Crystal, System, Method, Remark, Atom-to-atom spread (1σ) of the initial-state O 1s shift [eV], Most negative deviation of the initial-state oxygen 1s binding energy from its mean [eV], max. initial-state O 1s BE shift (vs. the mean of these O atoms) [eV]
amorphous In-Zn-O with In:Zn = 1:2, "84 O atoms, pristine structure from quench run 3", DFT-r2SCAN, not checked against measurements; a learned potential made the glass, 0.28, -0.85, 0.63
amorphous InGaZnO_x (In/Ga/Zn molar ratio 5/1/3), "96 O atoms, pristine structure from quench run 6", DFT-r2SCAN, not checked against measurements; a learned potential made the glass, 0.26, -0.58, 0.65